| compound | case | theory | remark | result |
|---|---|---|---|---|
| a-GeS2 | reaction S-S + HBr → S-Br + H-S of one molecule with one S-S bond, lowest located in a site search for this bond type | r2SCAN+rVV10 | barely checked against measurements; a learned potential made the glass; probably about 0.2 eV too low, to judge by coupled cluster on molecules | transition-state energy (relative to the free gas and the empty glass) 0.59 eV |
| a-As2Se3 | reaction As-Se + HF → As-F + H-Se of one molecule with one As-Se bond, single site chosen for a low-energy product: bond length 2.43 Å, As under attack with 3 Se neighbors, departing Se with 2 As neighbors and a bond angle of 88° | r2SCAN+rVV10 | barely checked against measurements; a learned potential made the glass; other bonds change too; probably about 0.2 eV too low, to judge by coupled cluster on molecules; the highest of 3 saddles | transition-state energy (relative to the free gas and the empty glass) 1.01 eV; activation barrier (from the molecule's lowest state beside the bond) 1.46 eV |
| amorphous Si2N2O with 1.7 NH2, 3.4 OH and 3.4 NH per nm² | etch step (*O)SiF3 + HF(g) + HF(g) → *OH + HF(g) + SiF4(g) (HF breaking the last Si-O back bond, with a second HF as the proton's relay; once the site has reacted with 2 HF; the site also has a dative bond to *NH2), at the Si that starts bonded to F at 1.64, F at 1.64, F at 1.67, N at 1.75 and O at 1.77 Å, whose 1.77 Å bond breaks, 1.18 nm² cell | r2SCAN+rVV10 | this method missed its lab check on barriers; a higher saddle may lie on the way; its edge-sharing tetrahedra may be unusually reactive; one patch of a glass that a learned potential made; one site of one small amorphous model; the reference surface relaxed to a lower form; the relay never takes the proton; the surface is metastable, as it has a lower form | transition-state energy (relative to the separated reactants) 0.32 eV |
| amorphous TiSi2O6 | reaction Si-O + NH3 → Si-NH2 + H-O of one molecule with one Si-O bond, lowest found in a search over such bonds | rev-vdW-DF2 on r2SCAN+rVV10 geometries | barely checked against measurements; a learned potential made the glass; probably about 0.2 eV too low, to judge by coupled cluster on molecules; the search is unsure in glasses with a metal | transition-state energy (relative to the free gas and the empty glass) -0.13 eV |
| amorphous Hf2Si2O5N2 | reaction Si-O + H2 → Si-H + H-O of one molecule with one Si-O bond, at one 1.64 Å bond picked for a low transition state, with the attacked Si bonded to 3 O and 1 N, and the leaving O to 1 Si and 2 Hf at angles of 90° and 138° to the bond | r2SCAN on r2SCAN+rVV10 geometries | barely checked against measurements; a learned potential made the glass; other bonds change too; probably about 0.2 eV too low, to judge by coupled cluster on molecules; the search is unsure in glasses with a metal; the attacked bond doesn't fully break | transition-state energy (relative to the free gas and the empty glass) 1.56 eV; activation barrier (from the molecule's lowest state beside the bond) 1.44 eV |
| amorphous CaMgSi2O6 | reaction Ca-O + H2 → Ca-H + H-O of one molecule with one Ca-O bond, at one 2.33 Å bond picked as typical, with the attacked Ca bonded to 8 O, and the leaving O to 1 Si, 1 Mg and 2 Ca at angles of 84°, 91° and 140° to the bond | rev-vdW-DF2 on r2SCAN+rVV10 geometries | barely checked against measurements; a learned potential made the glass; other bonds change too; probably about 0.2 eV too low, to judge by coupled cluster on molecules; the search is unsure in glasses with a metal | transition-state energy (relative to the free gas and the empty glass) 2.04 eV |
| amorphous organosilicate dielectric (SiCOH) averaging 0.33 methyl groups per silicon atom (simulated as Si30C10O55H30) | reaction Si-CH3 + CH3OH → Si-OCH3 + CH4 of one molecule with one Si-CH3 bond, representative 1.83 Å Si–C bond, attacked Si with O at 1.61, 1.62, 1.64 Å and C at 1.83 Å, leaving C bonded to 3 H and 1 Si, angles to the bond 110°, 111°, 112° | r2SCAN+rVV10 | barely checked against measurements; the glass is a bond-switching model; probably about 0.2 eV too low, to judge by coupled cluster on molecules | transition-state energy (relative to the free gas and the empty glass) 1.50 eV; activation barrier (from the molecule's lowest state beside the bond) 1.74 eV |
| low-cristobalite SiO2(101) with 4.9 single silanol groups per square nanometre | reaction O-AlEt2* + OH → O-AlEt(OH)* + Et (ligand's substitution by a radical; following O-H* + AlEt3 → O-AlEt2* + C2H6; the grafted Al is bonded to one O and one OH of the surface), surface cell area 1.63 nm² | rev-vdW-DF2//r2SCAN+rVV10 | not checked against measurements | transition-state energy (relative to the separated reactants) -2.76 eV; reverse barrier (from the adsorbed products) 0.05 eV; overall barrier (largest rise from any state to a later one, desorption included) 0.36 eV |
| hydrogen-containing amorphous carbon (36 at.% H, cell formula C96H54) | reaction C=C + HBr → C(Br)-CH of one molecule with one C=C bond, at one 1.37 Å bond picked for a low product, with the attacked C bonded to 1 H and 2 C, and the double bond's other C to 3 C at angles of 108° and 127° to the bond | r2SCAN+rVV10 | barely checked against measurements; the glass is a bond-switching model; probably about 0.2 eV too low, to judge by coupled cluster on molecules; the highest of 2 saddles | transition-state energy (relative to the free gas and the empty glass) 1.22 eV |
| amorphous organosilicate dielectric (SiCOH) containing one -CH3 group per silicon atom (simulated as Si22C22O33H66) | reaction Si-CH3 + CH3OH → Si-OCH3 + CH4 of one molecule with one Si-CH3 bond, for one representative 1.84 Å Si–C bond, attacked Si coordinated by 3 O and 1 C, leaving C by 3 H and 1 Si, at 110°, 111° and 112° to the breaking bond | PBE0-D3(BJ) on r2SCAN+rVV10 geometries | barely checked against measurements; the glass is a bond-switching model; probably about 0.2 eV too low, to judge by coupled cluster on molecules | transition-state energy (relative to the free gas and the empty glass) 1.93 eV; activation barrier (from the molecule's lowest state beside the bond) 1.96 eV |